Calculations on the (11-20) surface of ScIn2GaN4 in R-3m (8.0 Å film) with PBEsol yield a surface formation energy of 1.95 J/m².